Computed values

tetragonal CeRu2Si2 (I4/mmm) by DFT (r2SCAN) → (ρλ)_max (worst transport axis) 25.0 ×10⁻¹⁶ Ω m², transport spin polarization -44 %
monoclinic CaFeAl11 (C2/m) by DFT (r2SCAN) → E_form -0.12 eV per atom
CmMoO4Cl (Pc) by DFT (r2SCAN) → E_form -2.65 eV per atom
orthorhombic TaNiTe5 (Cmcm) by r2SCAN+rVV10 → average imaginary part of the interband relative permittivity (800–2500 nm) 25
monoclinic KTlTeSe4 (Cm) by r2SCAN+rVV10 → average Bader volume of K 20.9 Å³, average Bader volume of Tl 30.3 Å³, average Bader volume of Te 32.2 Å³, average Bader volume of Se 30.5 Å³
Al2VO5 (Cmcm) by r2SCAN+U → number of electrons in occupied 3p states per Al atom 0.6, occupied Al 3p band centre relative to the VBM -5.32 eV, number of electrons in occupied 3d states per V atom 2.9, occupied V 3d band centre relative to the VBM -3.77 eV, number of electrons in occupied 2p states per O atom 5.1, occupied O 2p band centre relative to the VBM -4.17 eV
orthorhombic ScRhIr2B2 (Cmmm) by DFT (r2SCAN) → number of electrons in occupied 3d states per Sc atom 1.8, occupied Sc 3d band center relative to the Fermi level -2.36 eV, number of electrons in occupied 4d states per Rh atom 8.2, occupied Rh 4d band center relative to the Fermi level -3.71 eV, number of electrons in occupied 5d states per Ir atom 7.8, occupied Ir 5d band center relative to the Fermi level -4.12 eV
BaIr2GeB (I4mm) by DFT (r2SCAN) → average imaginary part of the interband relative permittivity (800–2500 nm) 14
orthorhombic AmPt (Cmcm) by DFT (r2SCAN) → average imaginary part of the interband relative permittivity (800–2500 nm) 27
KCeZnTe3 (Cmcm) by r2SCAN+rVV10 → absolute local spin moment on Ce including SOC 1.04 μB
monoclinic Cs2CoP4O12 (P21/c) by r2SCAN+U → number of electrons in occupied 2p states per O atom 5.0, occupied O 2p band centre relative to the VBM -3.83 eV
Pd8Cu2In (C2/m) by DFT (r2SCAN) → (ρλ)_max (worst transport axis) 16.8 ×10⁻¹⁶ Ω m²
rhombohedral Mg2In3CrS8 (R-3m) by DFT (r2SCAN) → conduction-band effective mass 1.50 m_e
orthorhombic Ca2AuIn3 (Pmm2) by DFT (r2SCAN) → interband ε2 at 0.5 eV 22, interband ε2 at 0.75 eV 23, interband ε2 at 1 eV 23, interband ε2 at 1.25 eV 13, interband ε2 at 1.5 eV 22, interband ε2 at 2 eV 20
orthorhombic CoMoPoO6 (P21212) by r2SCAN+U+rVV10 → mean Bader charge on cobalt atoms 1.45 e, mean Bader charge on molybdenum atoms 2.78 e, mean Bader charge on polonium atoms 2.45 e, mean Bader charge on oxygen atoms -1.11 e
hexagonal BaYPd8B2 (P6/mmm) by DFT (r2SCAN) → (ρλ)_max (worst transport axis) 34.2 ×10⁻¹⁶ Ω m²
orthorhombic BaSeS (Cccm) by r2SCAN+rVV10 → mean Bader charge on barium atoms 1.47 e, mean Bader charge on selenium atoms -0.55 e, mean Bader charge on sulfur atoms -0.92 e
hexagonal Zr3GeC2 (P63/mmc) by DFT (r2SCAN) → (ρλ)_max (worst transport axis) 19.2 ×10⁻¹⁶ Ω m²
RhSe (Cmcm) by r2SCAN+rVV10 → average Bader volume of Rh 17.4 Å³, average Bader volume of Se 25.0 Å³
cubic Cs2NaCmAt6 (Fm-3m) by r2SCAN+rVV10 → average Bader volume of Cs 46.5 Å³, average Bader volume of Na 9.5 Å³, mean Bader volume per curium atom 21.9 Å³, average Bader volume of At 60.5 Å³
orthorhombic MoCrP (Pnma) by DFT (r2SCAN) → maximum spin moment within an atomic sphere 1.93 μB, energy of the lowest competing magnetic order relative to the lowest altermagnetic order -38 meV per magnetic atom
orthorhombic Pt3In2Ge (Cmcm) by DFT (r2SCAN) → Pt 5d PDOS at EF (states/eV/Pt atom) 0.19, In 5s PDOS at EF (states/eV/In atom) 0.068, In 5p PDOS at EF (states/eV/In atom) 0.31, Ge 4s PDOS at EF (states/eV/Ge atom) 0.067, Ge 4p PDOS at EF (states/eV/Ge atom) 0.33
hexagonal Ca2Mg6Ge3 (P-62m) by DFT (r2SCAN) → interband ε2 at 3 eV 19, interband ε2 at 5 eV 3.9
triclinic C31H26N2O4S2 (P1) by r2SCAN+rVV10 → cell volume per atom 9.4 Å3/atom